DFT results

HSE06 ΔSCF on r2SCAN+rVV10 geometries run on SiO2(101) (α-cristobalite, single SiOH: 4.9 nm⁻²), C atom (in C12H34HfN4; bonded to 3 H and C; one of 4 alike) of reacted Hf(NEtMe)4 (turned into C12H34HfN4 (with H2 from the slab, on O)), coverage 0.61 per nm² (remark: its lab check passed, but had no case like this; other products may be lower) finished: C 1s binding energy (referenced to the vacuum level of the adsorbate-free surface, calibrated to one measured line) = 291.13 eV